formula  system  functional  average distance between the defect C atom and 3 neighboring C atoms [Å]
4H-silicon carbide  Cl–C complex (Cl_C–C_Si), polytype 4H, total charge Q = +3, local symmetry Cs  PBEsol at r2SCAN's lattice  1.522